With r²SCAN+rVV10, we obtain for the (-122) face of KAlH4P4O14 (P-1) (top layer H (out of HPO), then HO2 (out of HPO6), HPO, PO4 (out of HPO6), KAl, HPO6, PO (out of HPO) and HPO, from the bulk band edges) an electron affinity of 0.62 eV. With r2SCAN, we obtain for a disordered solid solution of Ir1−xAlx (x = 0.254) (Fm-3m) a ΔH_f of -0.36 eV per atom.